Computed values

## o-HfO₂ (space group Pca2₁), complex formed by a F-on-O substitution and a La-on-Hf substitution, charge +1, spin 1/2, on the O site with 3 Hf at a mean 2.10 Å, about C1 symmetry, nucleus: O with 1 O at 2.07 Å and 4 Hf at 2.19 to 2.33 Å, 2.07 Å from the atom with the most spin
HSE06 hybrid DFT results
remark: a lower, rearranged state exists; the electron may be partly the host's own
p-projected spin magnetization within the atom's PAW sphere: 0.347 electrons

## oxygen interstitial (O_i) in a-In-Ga-Zn-O with In:Ga:Zn = 2:1:3, at a site where it rests at charge 0 as a peroxide ion, with O bonded to Zn at 1.95 Å, Zn at 2.13 Å, In at 2.24 Å, and O bonded to Zn at 2.02 Å, Ga at 2.16 Å, Zn at 2.47 Å, Fermi level at the conduction band minimum, against ½O2
r2SCAN meta-GGA results
remark: a learned potential made the glass; not checked against measurements, and a related check on crystals missed; one site in one model
energy required to form the defect in charge state -2: -0.65 eV

## beta-Ga₂O₃, complex formed by a Mg-on-Ga substitution and a Zn-on-Ga substitution, charge -1, spin 1/2, on the Ga site with 4 O at a mean 1.84 Å and the Ga site with 6 O at a mean 2.00 Å, about C1 symmetry, nucleus: Ga with 6 O at 1.94 to 2.10 Å, 3.4 Å from the atom with the most spin
HSE06 hybrid DFT results
remark: the isotropic part lacks core polarization
gallium-69 hyperfine parameter along the principal axis of weakest coupling: -9.95 MHz
gallium-69 hyperfine parameter along the principal axis of second-strongest coupling: -11.1 MHz
⁶⁹Ga A-tensor eigenvalue of largest magnitude: -11.3 MHz

## a-In-Zn-O (cation ratio In:Zn = 5:1), O atom (of a hydroxyl; neighbours In at 2.23 Å (which has 6 O), In at 2.26 Å (5 O), In at 2.28 Å (5 O); H at 0.984 Å; 0.98 Å from the defect) at interstitial H (charge +1; as a hydroxyl; nearest metals In at 2.4 Å, In at 2.6 Å, Zn at 2.8 Å, In at 2.8 Å and In at 2.8 Å), 1 eV smearing, energy calibration from the experimental ZnO peak position
LAK with a full core hole on r2SCAN geometries results
remark: not checked against measurements; a learned potential made the glass
absolute height of the 1st of 2 peaks in the oxygen K-edge absorption spectrum: 1.44 Mb
σ_peak (O K-edge, 2nd of 2 peaks): 0.84 Mb

## the reaction RuCp2* → Ru(cyclo[CCHCHCHCH])(Cp)* + H* on Al-terminated RuAl(100) precovered with 22.3 Ru per nm², 1.61 nm² cell
harmonic transition-state theory on RPBE//rev-vdW-DF2 results
remark: an adsorbate's ring lies on the surface, and has nearly left its metal; it may split as it lands; the program warned about an electronic state; the search may have missed a lower arrangement of the layer; may be too fast, as any rise to the separated fragments isn't counted
log10 k_fwd (s⁻¹) at 200 °C: 3.2
log10 k_fwd (s⁻¹) at 300 °C: 5.0
log10 k_fwd (s⁻¹) at 400 °C: 6.3

## amorphous In-Zn oxide (In:Zn = 1:3), O atom (bonded to 1 In and 3 Zn; 2.69 Å from the defect) at an O vacancy (charge +2; the missing O was bonded to 1 In and 3 Zn; nearest metals Zn at 2.3 Å, Zn at 2.3 Å, Zn at 2.5 Å, In at 2.5 Å and Zn at 3.1 Å)
HSE06 on r2SCAN geometries results
remark: such values missed their lab check; a learned potential made the glass; includes a lasting rearrangement of the glass
¹⁷O quadrupolar coupling constant C_Q: 3.36 MHz

## tetragonal SrTiO3 (space group I4/mcm), Ag on Ti's site, charge -2, spin 1/2, about Ci symmetry, nucleus: O with 1 Ti at 1.84 Å, 1 Ag at 2.07 Å and 4 Sr at 2.61 to 2.94 Å, 2.07 Å from the atom with the most spin, mean of 2 alike
HSE06 hybrid DFT results
remark: some of the distortion may be the host's own
isotropic part of the ¹⁷O hyperfine tensor: -75.7 MHz
anisotropic ¹⁷O hyperfine coupling constant b (A∥ = a + 2b): -18.8 MHz
¹⁷O NQCC: -3.29 MHz
asymmetry parameter η: 0.07
∫(ρ↑ − ρ↓) dV over the atom's Voronoi cell: 0.114 electrons
spin-up minus spin-down s occupation in the atom's PAW sphere: 0.009 electrons

## reaction Cu(dmap)2(a) → Cu(CH₃N(CH₃)CH₂C(CH₃)O)(dmap)(a) + H(a) on Al-terminated θ-CuAl₂(001) predosed with 5.5 C₂H₅ per nm², 1.83 nm² cell, dmap: 1-dimethylamino-2-propoxide
harmonic transition-state theory on optB88-vdW//rev-vdW-DF2 results
remark: the same calculation in rev-vdW-DF2 missed its lab check on clean surfaces' barriers; the surface itself rearranges; the layer rearranges into a higher form than its reference, and a lower one may exist; an adsorbed state may be short-lived; it may split as it lands; may be too fast, as any rise to the separated fragments isn't counted
log10 k_fwd (s⁻¹) at 200 °C: -7.7
log10 k_fwd (s⁻¹) at 300 °C: -4.0
log10 k_fwd (s⁻¹) at 400 °C: -1.3

## (001)Si/HfO₂ structure, O vacancy with added F (charge +1; 0.5 Å into the amorphous HfO2 from the interface; nearest its centre are F at 0.0 Å, Si at 1.7 Å and O at 2.5 Å) in a stack
PBEsol on HSE06 geometries results
remark: atoms' shifts narrowly missed their lab check; one small model of the interface
initial-state Si 2p BE with the defect minus that without it, for one atom 1.7 Å from the defect center: 0.15 eV
initial-state O 1s BE with the defect minus that without it, for one atom 2.5 Å from the defect center: -0.16 eV
initial-state Hf 4f BE with the defect minus that without it, for one atom 2.7 Å from the defect center: 0.03 eV
initial-state O 1s BE with the defect minus that without it, for one atom 3.0 Å from the defect center: 0.31 eV
initial-state Si 2p BE with the defect minus that without it, for one atom 3.1 Å from the defect center: 0.48 eV
initial-state O 1s BE with the defect minus that without it, for one atom 3.2 Å from the defect center: 0.18 eV

## bixbyite In₂O₃ exposing an adsorbate-free (111) plane, Cl atom (bonded to 2 In of the surface) of reacted TaCl5 (split into Cl4Ta (on In and O) and Cl (on In)), adsorption density 0.56 nm⁻²
HSE06 ΔSCF on r2SCAN+rVV10 geometries results
remark: not checked against measurements; other products may be lower
Cl 2p3/2 core-electron binding-energy shift relative to molecular TaCl₅ in the gas phase, Cl bound to Ta, mean over 5 atoms: -2.63 eV

## OH-terminated α-cristobalite SiO₂(101) with 4.9 single Si-OH groups per nm², band of the antisymmetric C-H stretch of CH3 bonded to Si (6 modes per cell) at the reacting site before the step O-SiMe3* + SiH(NMe2)3 → O-SiH(NMe2)2* + SiMe3(NMe2) (earlier: SiMe3(NMe2) binds at O-H and loses NMe2 as HNMe2), cell area 1.6 nm²
rev-vdW-DF2 results
remark: not checked against measurements
IR intensity per cell from the dynamic dipole normal to the surface: 14 km/mol

## fluorite CaF₂, Hf interstitial defect, in the lowest-energy configuration along its migration path
HSE06 hybrid DFT results
remark: a rival form or path lies close; not checked against measurements
ΔV_rel (q = +2, EF = EV): 23.5 Å3
ΔV_rel (q = +2, EF = EC): 47.9 Å3

## Ta substitutional for Si at the C11b MoSi₂ (211) twin boundary, one segregated atom for every 0.85 nm² of boundary
r2SCAN meta-GGA results
remark: not checked against measurements
Rice-Wang ΔW_sep per solute, no solute migration to a better surface site after cleavage (< 0 embrittling): 1.41 eV
ΔW_sep per unit area, no solute redistribution after cleavage: 0.26 J m⁻²
energy to transfer the solute from a substitutional site in bulk MoSi₂ to the free-surface site where cleavage leaves it: -1.32 eV

## bare Al(111) surface, ordered monolayer of the phosphonic acid C12H11O3P (R-PO(OH)2 → RPO3H* + ½ H2, R = biphenyl-4-yl), coverage 4.84 molecules nm⁻², 2 per surface cell
rev-vdW-DF2 results
remark: this kind of calculation missed its lab check; such changes were mostly too negative; a thicker slab binds a little more weakly
WF shift vs. uncoated substrate: -2.11 eV

## F-43m phase of BP with S-for-P substitution at 3.12% of the P positions (doping level 1.3×10²¹ cm⁻³), periodic charge-neutral doping, pristine r2SCAN lattice constants
r2SCAN meta-GGA results
remark: not checked against measurements
SOC correction to EF − EC in a rigid-band model of the pristine host at equal electron density: 0.000 eV

## reaction Ni(EtCp)2* → Ni(EtCp)* + (EtCp)* on Al/Ni-terminated NiAl(110) precovered with 11.0 H per nm², surface cell area 1.64 nm²
harmonic transition-state theory on r2SCAN+rVV10//rev-vdW-DF2 results
remark: the same calculation in rev-vdW-DF2 missed its lab check on clean surfaces' barriers; may be too fast, as any rise to the separated fragments isn't counted
log10 k_fwd (s⁻¹) at 200 °C: 3.0
log10 k_fwd (s⁻¹) at 300 °C: 4.5
log10 k_fwd (s⁻¹) at 400 °C: 5.5

## reaction HfHCpCl2* → HfHCl2* + (Cp)* on Hf/N-terminated HfN(100)
RPBE//rev-vdW-DF2 results
remark: DFT didn't follow the whole path
forward activation barrier from the adsorbed reactant: 1.56 eV

## Mo(CH2CHCH2)Cp(CO)2 adsorbed on Mo(110) precovered with 9.1 NH per nm², surface cell area 1.75 nm²
rev-vdW-DF2 results
remark: the layer has a lower arrangement that the search missed
shortest Mo(adsorbate)–Mo(surface) bond length: 2.73 Å
shortest C–Mo bond length between adsorbate and surface: 2.07 Å
shortest H–Mo bond length between adsorbate and surface: 2.16 Å
shortest O–Mo bond length between adsorbate and surface: 2.07 Å
d_max(Mo-C) within the adsorbate: 2.45 Å
maximum C-C bond length within the adsorbate: 1.54 Å

## a-In-Ga-O (cation ratio In:Ga = 2:1), Ga atom (bonded to 4 O; 2.73 Å from the defect) at an O vacancy (charge +2; the missing O was bonded to 2 In and 1 Ga; nearest metals Ga at 2.0 Å, In at 2.3 Å, In at 2.5 Å, Ga at 2.7 Å and In at 3.0 Å)
r2SCAN meta-GGA results
remark: such values missed their lab check; a learned potential made the glass
⁷¹Ga quadrupole coupling constant (C_Q): 26.5 MHz
electric field gradient asymmetry parameter: 0.76

## gaseous FeI(CO)3, name: tricarbonyliodoiron
G0W0@ωB97X-D3(BJ)//ωB97X-D3(BJ) results
remark: not checked against measurements; a ground state's spin is unsure
binding energy of occupied level 13, counted from the highest, with levels of like energy grouped: 10.4 eV
binding energy of occupied level 14, counted from the highest, with levels of like energy grouped: 15.3 eV
binding energy of occupied level 15, counted from the highest, with levels of like energy grouped: 15.5 eV
binding energy of occupied level 16, counted from the highest, with levels of like energy grouped: 16.6 eV
binding energy of occupied level 17, counted from the highest, with levels of like energy grouped: 16.9 eV
binding energy of occupied level 18, counted from the highest, with levels of like energy grouped: 17.2 eV

## O diffusion along the coincidence interface of Ru(0001) with N-terminated WC-type TaN(0001), 16:13 heterointerface supercell, azimuthal angle 13.9°, misfit strain of 2.2% and 2.2% accommodated in TaN
DFT (PBEsol) results
remark: the same calculation in r2SCAN missed its lab check; an idealized interface
O interstitial migration barrier along [21̄1̄0]: 1.34 eV
O interstitial migration barrier along [011̄0]: 1.34 eV

## GaAs, complex formed by a Be-on-Ga substitution and an As vacancy, charge 0, atom: Ga with 3 As at 2.50 to 2.62 Å and 1 Ga at 2.94 Å, 2.0 Å from the defect
r2SCAN meta-GGA results
remark: the vacancy's electrons may be shared out unevenly
net Bader charge on Ga in the ground state: 0.44 e
defect-induced change in the Bader charge on gallium: -0.23 e

## pristine Cu₂O(111), surface Cu atom (bonded to H and O, and to 2 Si of the adsorbate; 0.1 Å below the adsorbate-free surface's top heavy atom) beside reacted Si2H6 (split into SiH3 (on Cu and O) and SiH3 (on Cu)), adsorption density 0.81 nm⁻²
PBEsol ΔSCF on r2SCAN+rVV10 geometries results
remark: its lab check passed, but had no case like this; another termination may be more stable; the surface is metastable, as it has a lower form; includes a rearrangement of the slab; other products may be lower; less sure for a transition metal in a compound
Cu 2p3/2 core-level shift with respect to the substrate line: 0.93 eV

## MoP (space group P6̄m2), interstitial Si diffusion
r2SCAN meta-GGA results
remark: not checked against measurements
migration barrier Em (∥ [001]): 1.07 eV
migration energy for three-dimensional diffusion: 1.36 eV
formation energy of the highest transition state for Si migration, referenced to bulk Si: 5.75 eV

## Ge, complex formed by a monovacancy and a F interstitial defect, at the measured lattice, charge 0, spin 1/2, about Cs symmetry, nucleus: Ge with 3 Ge at 2.46 to 2.57 Å and 1 F at 2.82 Å, 3.75 Å from the atom with the most spin, mean of 2 alike
DD-PBE0 on HSE06 geometries results
remark: sensitive to the k-mesh
∫(ρ↑ − ρ↓) dV over the atom's Voronoi cell: 0.016 electrons

## MgO, Hf-on-Mg substitution, charge +1, spin 1/2, about D4h symmetry, nucleus: Hf with 6 O at 2.08 to 2.17 Å, part of the defect and with the most spin
HSE06 hybrid DFT results
remark: hardly checked against measurements for such a metal; the orbital term is left out, and may be large; the isotropic part lacks core polarization
¹⁷⁷Hf A-tensor eigenvalue of smallest magnitude: -83.9 MHz
¹⁷⁷Hf A-tensor eigenvalue of intermediate magnitude: -83.9 MHz
principal component of A(¹⁷⁷Hf) with the largest absolute value: -138 MHz

## HfZrO4 (space group Pc), Si on Hf's site next to a vacancy of O, on the O site with 2 Hf + 1 Zr neighbours at a mean 2.11 Å, net spin 0 μB at charge 0 and 1 μB at charge -1, in a metastable form at charge 0
DD-r2SCAN results
offset ΔQ of the potential energy curve minima for charge states 0 and -1: 4.63 amu^½ Å
largest atom displacement on changing charge state, 0/-1: 0.62 Å

## Y-doped polar orthorhombic Hf₀.₇₅Zr₀.₂₅O₂ (Pca2₁) with Y on 12.5% of cation sites and charge-compensating vacancies on 3.12% of O sites, mechanically free, single SQS configuration Hf₂₁Zr₇Y₄O₆₂, uniform polarization flip, spacer layers turn polar and polar layers turn into spacers
DFT-LDA results
remark: not checked against measurements
energy barrier for polarization reversal: 45.4 meV per formula unit
relative energy of the reversed state (initial state = 0, dopants not redistributed): 45.0 meV per formula unit
Ps along c (ΔP/2): 42.0 μC cm⁻²

## surface reaction SiH₃Cl* → SiH₂Cl* + H* over CoSi(100) (Co/Si termination) at an iPr-amd coverage of 1.3 per nm², 1.56 nm² cell, iPr-amd: N,N'-diisopropylacetamidinate
harmonic transition-state theory on RPBE//rev-vdW-DF2 results
base-10 logarithm of the per-site reverse rate constant in s⁻¹ at 300 °C and unit coverages: 7.6
log10 of the reactive sticking coefficient at 300 °C, neglecting site blocking by the layer: -2.8

## zinc-blende SiGe (space group F-43m), interstitial W, an ordered alloy, charge +1, spin 1/2, about C3v symmetry, nucleus: Si with 4 Ge at 2.40 to 2.41 Å, 6.04 Å from the atom with the most spin, mean of 3 alike
r2SCAN on HSE06 geometries results
remark: sensitive to the k-mesh; the isotropic part lacks core polarization
²⁹Si a_iso: -6.36 MHz
axial component b of the ²⁹Si hyperfine tensor (A∥ = a + 2b): -1.32 MHz

## amorphous In₃GaZn₂O₈ with an amorphous Al₂O₃ overlayer, O atom (bonded to 1 Al at 1.76 Å and 2 In at 2.06 to 2.09 Å; 2.9 Å from the defect's centre; 2.2 Å into the amorphous In3GaZn2O8 from the interface) at an O vacancy with added S (charge 0; 0.4 Å into the amorphous Al2O3 from the interface) in a stack
PBEsol ΔSCF on HSE06 geometries results
remark: atoms' shifts narrowly missed their lab check; one small model of the interface; includes a wider rearrangement of the stack
O 1s core-level shift with respect to the mean binding energy in the interior of a-In₃GaZn₂O₈ without the defect: 0.15 eV
initial-state component of the O 1s binding-energy shift, referenced to the average peak position inside the pristine a-In₃GaZn₂O₈: -0.27 eV
final-state contribution to the O 1s core-level shift relative to the mean line inside defect-free amorphous In₃GaZn₂O₈: 0.42 eV

## HCl/4H-SiC(112̄0) at 0.9 HCl nm⁻², from the clean surface, 1.07 nm² surface cell
rev-vdW-DF2//r2SCAN+rVV10 results
remark: r2SCAN+rVV10 missed its lab check on level shifts
E_vac(modified) − E_vac(unmodified), each relative to the potential deep in the slab: 0.06 eV